Simulation summary

r²SCAN+rVV10 with HSE06 band edges run on Pm-3m CsAu(110) on P21/c As2S3(010) finished: hole barrier from CsAu into As2S3 = 1.65 eV, electron barrier from As2S3 into CsAu = 0.0170 eV
r²SCAN+rVV10 run on interface between Cu3Au(111) and TaN-terminated Ta2N(−12−11) finished: interface separation energy = 3.14 J m⁻², work of adhesion (limited to the metal's work of cohesion) = 3.14 J m⁻², Young's contact angle = 21.8 deg, interlayer distance at the interface = 2.14 Å
DFT (r2SCAN) run on hexagonal Ti4ZnN3 in P63/mmc finished: magnetization M = 0.0 μ_B/atom
r²SCAN+rVV10 run on hexagonal NbN(10-10)/AgCoO2(10-10) interface finished: smallest cross-interface atomic separation = 2.05 Å, interface dipole potential step ΔV = 0.375 eV